## monoclinic HfO2 (space group P21/c), Ba on Hf's site next to Ta on Hf's site, charge -2, spin 1/2, about C1 symmetry
r²SCAN on HSE06 geometries results
net spin on all the Ba atoms: 0.00 electrons
net spin on all the Hf atoms: 0.11 electrons
net spin on all the O atoms: 0.26 electrons
net spin on all the Ta atoms: 0.63 electrons